Calculated properties

LAK ΔSCF on r2SCAN geometries run on TaN(001)/amorphous HfO2/TaN(001) with an excess of 4.8 O atoms nm⁻², Hf atom (bonded to 1 H at 2.00 Å and 5 O at 2.01 to 2.27 Å; bonded to the added H; 3.4 Å into the amorphous HfO2 from the electrode's outer plane) at interstitial H (1.8 Å into the amorphous HfO2 from the electrode's outer plane) in a stack (remark: atoms' shifts narrowly missed their lab check; one small model of the interface; the stack has a lower, rebuilt form; a final state screened by an electron from the metal, up to 1 eV under the poorly screened one; the oxide's binding energies are probably too high) finished: Hf 4f chemical shift with respect to HfF4 vapour (solid's binding energy from the Fermi level, vapour's from the vacuum level) = -7.99 eV
LAK ΔSCF on r2SCAN geometries run on monoclinic HfO2(010) between TiN(001) electrodes with 3.7 more O per nm², Hf atom (bonded to 5 O at 1.94 to 2.25 Å and 1 H at 2.21 Å; bonded to the added H; 3.0 Å into the monoclinic HfO2(010) from the electrode's outer plane) at H on O's site (2.0 Å into the monoclinic HfO2(010) from the electrode's outer plane) in a stack (remark: atoms' shifts narrowly missed their lab check; one small model of the interface; a final state screened by an electron from the metal, up to 1 eV under the poorly screened one; the oxide's binding energies are probably too high) finished: Hf 4f chemical shift with respect to HfF4 vapour (solid's binding energy from the Fermi level, vapour's from the vacuum level) = -8.37 eV